Simulation summary

HfTaN2 [P4/mmm] | r2SCAN, harmonic | r2SCAN-calculated lowest optical vibrational frequency at Γ (minus sign for imaginary modes) -56 cm^-1 | ω_max(Γ) (r2SCAN, no LO-TO splitting) 516 cm^-1 | lowest cell-doubling phonon frequency (r2SCAN, negative if imaginary) -139 cm^-1 | r2SCAN imaginary soft-mode frequency (most negative value, 0 if none) -139 cm^-1 | highest phonon frequency calculated with r2SCAN 599 cm^-1